Computed values

Ge on Si's site at the triple Shockley stacking fault (5,3) on (0001) in SiC (space group P63mc) (4H polytype, Zhdanov numbers counted towards the Si face, charge 0) was studied in r²SCAN (VASP), where its relaxation volume (far from the fault) equals 3.0 Å³.
Within DFT (r2SCAN), a defect pair of a lanthanum-on-indium substitution and a vacancy on the indium sublattice in cubic indium oxide (in the lowest form on its migration path) (remark: a rival form or path lies close; not checked against measurements) is found to have a relaxation volume (charge -3, Fermi level at the valence band top) of 19.7 Å³ and a relaxation volume (charge -3, Fermi level at the conduction band bottom) of 3.5 Å³.
Interstitial O in Hf (space group P63/mmc) (most stable site, O next to 6 Hf) was studied in DFT (r2SCAN) (remark: rough, from a coarse k-mesh), where its relaxation volume equals 2.4 Å³.
Within DFT (r2SCAN), As on Si's site in beta-Si3N4 (space group P63/m) (in its lowest form at each charge) (remark: not checked against measurements) is found to have a relaxation volume (charge +1, Fermi level at the valence band top) of 2.6 Å³, a relaxation volume (charge +1, Fermi level at the conduction band bottom) of 4.9 Å³, a slope of the formation energy with tensile biaxial strain in the (001) plane (charge +1, Fermi level at the valence band top) of -76 meV/%, a slope of the formation energy with tensile strain under uniaxial stress along [100] (charge +1, Fermi level at the valence band top, minimum over orientations) of -25 meV/% and a slope of the formation energy with tensile strain under uniaxial stress along [100] (charge +1, Fermi level at the valence band top, maximum over orientations) of -17 meV/%.
Within DFT (r2SCAN), Co on Al's site in zinc-blende AlAs (space group F-43m) (in its lowest form at each charge) (remark: not checked against measurements) is found to have a relaxation volume (charge 0) of -4.7 Å³, a slope of the formation energy with tensile biaxial strain in the (001) plane (charge 0) of 23 meV/%, a slope of the formation energy with tensile strain under uniaxial stress along [110] (charge 0, minimum over orientations) of 11 meV/% and a slope of the formation energy with tensile strain under uniaxial stress along [110] (charge 0, maximum over orientations) of 11 meV/%.
Within hybrid DFT (HSE06), Li on Al's site next to interstitial H in wurtzite AlN (space group P63mc) (in its lowest form at each charge) (remark: not checked against measurements) is found to have a relaxation volume (charge 0) of 5.9 Å³, a slope of the formation energy with tensile biaxial strain in the (001) plane (charge 0) of -102 meV/%, a slope of the formation energy with tensile strain under uniaxial stress along [100] (charge 0, minimum over orientations) of -57 meV/% and a slope of the formation energy with tensile strain under uniaxial stress along [100] (charge 0, maximum over orientations) of -26 meV/%.
Within DFT (r2SCAN), Pt on Ti's site next to a vacancy of Ti in C54 TiSi2 (space group Fddd) (in the lowest form on its migration path) (remark: a rival form or path lies close; not checked against measurements) is found to have a relaxation volume of -5.5 Å³.
Ni on Co's site in hcp Co (space group P63/mmc) was studied in DFT (PBEsol) (remark: the same calculation in RPBE missed its lab check), where its relaxation volume equals 0.0 Å³, its slope of the formation energy with tensile biaxial strain in the (001) plane equals -5 meV/% and its slope of the formation energy with tensile strain under uniaxial stress along [100] equals -1 meV/%.